Task: estimate the r2SCAN result for CrI<sub>3</sub>K (space group Pnma).
Answer: net magnetization 0.80 μ_B/atom

Q: What does PBE give for Eu<sub>2</sub>IO<sub>2</sub> (space group I4/mmm)?
A: The D<sub>calc</sub> is 6.59 g/cm^3, the energy of cohesion is 4.94 eV/atom and the N(E<sub>F</sub>) is 2.10 per eV per atom.

Task: estimate the PBE result for GdPdSb (space group P6<sub>3</sub>mc).
Answer: D<sub>calc</sub> 9.20 g/cm^3, decomposition energy ΔE<sub>d</sub> (compound minus competing phases) 24 meV/atom, energy of cohesion 4.44 eV/atom and N(E<sub>F</sub>) 0.10 per eV per atom

Task: estimate the PBE result for As<sub>2</sub>Be<sub>2</sub>Ca (space group P-3m1).
Answer: average volume per atom 17.8 Å3/atom